First-principles data

Compound	Symmetry	System	Theory	Theoretical band gap [eV]	lab value
MgAl2HfN4	No. 166	-	hybrid DFT (HSE06)	2.90	-
CsSbSe2	No. 14	-	hybrid DFT (HSE06)	1.94	-
RbKPb2O3	No. 155	-	hybrid DFT (HSE06)	2.59	-
SrHg2O2	No. 12	-	DD-RSH-CAM with spin-orbit coupling	3.13	-
Na2PtO2	No. 71	-	r2SCAN+rVV10	1.99	-
Ca3GeS4	R3m	start: r²SCAN	GW (G0W0@r2SCAN)	2.03	-
blue gold (AuIn2)	-	-	DFT (r2SCAN)	0.00	band gap 0 eV (a metal, no gap)
ZrHg2	No. 139	-	r2SCAN+rVV10	0.00	-
RhSBr	No. 59	-	hybrid DFT (HSE06)	0.80	-
NaCl-type thallium(I) bromide	-	-	hybrid DFT (HSE06)	2.80	TlBr (cubic, Pm-3m): band gap 2.68 eV (298 K)
CsPdPb	No. 11	-	DFT (PBEsol)	0.00	-
Lu2Rh3Pt	R-3m	-	DFT (PBEsol)	0.00	-
ScCo2Be	No. 225	-	DFT (r2SCAN)	0.00	-
KLiO	No. 64	-	r2SCAN+U	3.25	-
A15 Ta3Si	Pm-3n	-	r2SCAN+rVV10	0.00	band gap 0 eV (A15, a metal, no gap)
Se5S	No. 13	-	hybrid DFT (HSE06)	0.93	-